First-principles data

PET-OMat-S (machine-learned potential) run on Au3CuTiZr in Imm2, No. 44 finished: transverse elastic wave velocity in the polycrystal = 1.765 km s⁻¹, elastic-constant Debye temperature TD = 229.1 K